Calculated properties

* IGZO (P2/m), Li atom occupying a Zn lattice site adjacent to a N atom occupying an O lattice site (Li_Zn–N_O), cation-ordered cell, O site with 2 Ga + 2 Zn neighbours and average bond length 2.03 Å, M = 1 μB at charge -1, M = 0 μB at charge -2: HSE06 (remark: the pair isn't bound at some charges) mass-weighted displacement ΔQ between charge states -1 and -2 5.83 amu^½ Å, maximum atomic displacement between charge states -1 and -2 0.48 Å
* amorphous In-Ga-Zn-O (In:Ga:Zn = 1:2:1), O atom (bonded to 1 In, 2 Ga and 1 Zn; 3.43 Å from the defect) at interstitial H (charge +1; as a hydroxyl; nearest metals Ga at 2.3 Å, In at 2.6 Å, Ga at 2.8 Å, Ga at 2.8 Å and Ga at 2.9 Å): r2SCAN (remark: not checked against measurements; a learned potential made the glass; without the cell's charged background, about 0.2 eV higher per unit of positive charge; with the core hole its sign may differ) initial-state O 1s core-level binding energy shift relative to the O average in the defect-free film 0.92 eV, defect-induced initial-state shift in the O 1s binding energy of the same atom 0.22 eV
* initially bare bixbyite Y2O3(111), after adsorbing 9.3 HCl per nm², 1.94 nm² cell: r2SCAN+rVV10 (remark: a rebuilt layer, which a real surface needn't reach) vacuum level shift relative to the unmodified surface, referenced to the electrostatic potential deep in the slab 1.50 eV
* rock-salt ZnO doped with 4.17 at.% Mn (cation basis), cell and ions relaxed to zero stress, single Zn46Mn2O48 SQS cell: r2SCAN+rVV10 (remark: the same calculation in HSE06 missed its lab check) calculated E_gap (counting any defect levels) 0.19 eV
* gaseous TeH(OEt), name: ethoxohydridotellurium: binary-encounter-Bethe (BEB) theory on G0W0 levels//ωB97X-D3(BJ) (remark: this method missed its lab check) total electron ionization (EI) cross-section maximum 13.3 Å²
* W(NtBu)2(NMe2)2 adsorbed on hydroxylated β-Ga2O3(010), with 5.8 terminal OH and 5.8 bridging OH per nm², molecularly adsorbed at 0.49 per nm²: ωB97M-V//r2SCAN+rVV10 (remark: not checked against measurements; at best metastable, as a reacted form is lower in r2SCAN+rVV10) E_ad (negative values indicate attraction to the surface) -1.59 eV
* dimolybdenum carbide (Pbcn), Cr diffusion by exchange with a vacancy, replacing molybdenum, paired with a molybdenum vacancy, with a < c < b: r2SCAN (remark: not checked against measurements) vacancy–solute binding energy, positive for attraction 0.16 eV
* dried amorphous SiO2, with strained, exposed Si and 1.4 free OH per nm², C atom (bonded to H and 2 C; C-C 1.37 to 1.44 Å) of intact adsorbed MgCp2, coverage 0.69 per nm²: r2SCAN ΔSCF on r2SCAN+rVV10 geometries (remark: its lab check passed, but had no case like this; one small patch, and a learned potential made the glass; the surface is metastable, as it has a lower form; partly dissociated, with a bond stretched by over 18%; at best metastable, as a reacted form is lower) C 1s binding energy (referenced to the vacuum level of the adsorbate-free surface, calibrated to one measured line) 291.28 eV
* freestanding (011)-oriented HfO2 thin film 8 cation layers thick, cut from the ferroelectric orthorhombic Pca2_1 phase, polar c axis, F⁻ adsorption on the positive face and H⁺ adsorption on the negative face, 1 of each per 37 Å² surface cell: one-shot HSE06 on r2SCAN+rVV10 orbitals and geometries (remark: not checked against measurements; the bare film is only metastable) total-energy change per pair of compensating surface charges, relative to the bare film, with HF consumed (negative if favored) -3.359 eV
* ZnF2(110) facet, ligand transfer F* + NbCl5 → Cl* + NbFCl4, which hands Cl to a top Zn atom (originally bonded to 5 F), 1.65 nm² surface cell: rev-vdW-DF2//r2SCAN+rVV10 (remark: r2SCAN+rVV10 missed its lab check on barriers; a higher saddle may lie on the way; a lower path may exist; a more strongly bound state lies off this path; the product has a lower form; the saddle may be that of another motion) overall barrier including desorption (largest rise from any state to a later one) 1.41 eV
* indium nitride, C atom occupying an In lattice site (C_In), net charge +1, off-centre C in the optimised geometry: r2SCAN shortest C–N distance among the neighbors of C and of its initial site 1.40 Å, C–N bond-stretching force constant (closest N atom among the neighbours of C and of its original site) 13.6 eV/Å², d(C–N) for the 2nd–3rd closest N neighboring C or its starting site 1.42 Å, spring constant for stretching between carbon and each of the 2nd through 3rd closest nitrogen atoms adjacent to it or to its initial position 11.2 eV/Å², interatomic distance between C and the 4th nearest of the nitrogen atoms neighboring it or its starting position 3.01 Å, radial force constant for the 4th shortest C–N contact (counting N atoms neighbouring C or its unrelaxed site) -0.6 eV/Å²
* isolated h-BN monolayer, one impact of a neutral 25 eV H atom, incident along the normal, aimed at a point 0.1 Å from the highest B atom, on a line that passes 0.10 Å from B at the top and 1.38 Å from N at the top, slab at 0 K, at the moment of the greatest force on the projectile: RPBE on r2SCAN geometries (remark: not checked against measurements; one trajectory, not a mean) E_pot − E_pot(slab at rest, projectile at ∞) 22.80 eV
* otherwise H-covered 4H-SiC(0001) with bilayer steps, reaction H(g) + SiH2Cl* → SiH2* + HCl(g) (abstraction by a radical) at a surface C atom at a step's edge, a neighbouring C bears H, 2.62 nm² cell: ωB97M-V//r2SCAN+rVV10 (remark: not checked against measurements) reactant adsorption energy (negative if bound) -0.11 eV, E(separated products) − E(separated reactants) 0.14 eV, reaction energy from separated reactants to adsorbed products, before desorption 0.07 eV, desorption energy of the gas-phase product 0.07 eV
* sapphire (alumina), C atom occupying an Al lattice site (C_Al), spin magnetic moments of 1 and 2 μB in charge states -2 and -3, respectively: DD-r2SCAN (remark: one charge is never the lowest (negative U); the spin is unsure) (-2/-3) triple acceptor level above the valence band 6.91 eV, (-2/-3) triple acceptor level below the conduction band 3.24 eV
* Si0.5Ge0.5(100) slab with one Si-bound OH and one Ge-bound H per dimer, alternating between the two sides of the row, surface Si atom (bonded to 2 Si and Ge, and to O of the adsorbate; 2.8 Å below the adsorbate-free surface's top heavy atom) beside adsorbed atomic O, 0.82 nm⁻² coverage: r2SCAN+rVV10 (remark: one random arrangement of the alloy; a bond of the surface opens) smallest bonded Si–Si distance 2.37 Å, largest bond length d(Si–Si) 2.38 Å, bond distance R(Si–Ge) 2.37 Å, Si–O(ads) bond length 1.66 Å
* ZnO (P63mc) at a doping level of 2.6×10²¹ cm⁻³ (6.25% substitution of Zn by Ti), neutral dopants repeated periodically, r2SCAN lattice constants of the undoped host, site symmetry m (C_s), SOC neglected: TASK on r2SCAN geometries (remark: not checked against measurements; another form is close in energy, and other methods may prefer it) E_F − E_CBM of the pure host at equal electron concentration with a homogeneous compensating background charge 1.741 eV